compound; system; theory; remark; co-adsorption energy of both molecules before reaction (negative if bound) [eV]; reaction energy (from the separated reactants to the separated products) [eV]; reaction energy (from the separated reactants to the separated products, at the best site found) [eV]; reaction energy (from the separated reactants to the adsorbed products, before desorption) [eV]; desorption energy of both gaseous products [eV]
amorphous SiO2 surface bearing 1.4 free OH groups per square nanometer; "etch step (*O)SiF3 + HF(g) + NH3(g) → *OH + NH3(g) + SiF4(g) (HF breaking the last Si-O back bond, with NH3 as the proton's relay; once the site has reacted with 2 HF), initial coordination shell of the reacting Si: 3 F at 1.56, 1.57 and 1.58 Å plus 1 O at 1.59 Å, scissile bond 1.59 Å, supercell area 1.45 nm²"; RPBE//r²SCAN+rVV10; "not checked against measurements; one patch of a glass that a learned potential made; one site of one small amorphous model; the surface is metastable, as it has a lower form"; -0.39; -0.39; -0.47; -0.42; 0.03